First-principles data

reaction Ru(CH2CHCHCH2)(PhEt)* + O* → Ru(PhEt)* + CH2CHCHCH2O* on Ru(0001) precovered with 5.0 O per nm², 1.59 nm² cell, PhEt: ethylbenzene
functional: optB88-vdW//rev-vdW-DF2
remark: the same calculation in rev-vdW-DF2 missed its lab check on clean surfaces' barriers; the barrier may be far too high, as the path may not begin at the reactant's lowest pose; the clean surface was searched harder than the layer; only an estimate, as no saddle converged; the clean surface's cell may differ in width; the clean surface's value is doubtful; it binds differently on the clean surface
ΔΔE_TS (covered − clean, each vs. gas phase): 1.15 eV

gas-phase reaction Ta(CH₃O)(CH₃)₃Cl + CH₃OH → Ta(CH₃O)₂(CH₃)₃ + HCl
functional: ωB97X-D3(BJ)
ΔSr(T = 298 K, P = 1 bar): -13.7 J/(mol K)
ΔZPVE from reactants to products: -11.2 kJ mol⁻¹

bare buckled-dimer Si(100)-p(2×2) surface, band of the C-H stretch of CH3 bonded to N (the lower in wavenumber of 2 such; one mode per cell) at the reacting site after the step HfCp(NMe2)3 → Hf(C5H5)(NMe2)2* + NMe2*, 1.2 nm² cell
functional: DFT (PBEsol)
remark: not checked against measurements; the product may have lower forms
IIR per cell (E ⊥ surface): 0.0 km/mol

CH₃C(CH₃)NH(a) → CH₃C(CH₃)N(a) + H(a) on the Al-terminated (100) face of NiAl
functional: rev-vdW-DF2
remark: this method missed its lab check
forward activation barrier from the adsorbed reactant: 1.47 eV
energy of the activated complex relative to the reactant in the gas phase: -1.02 eV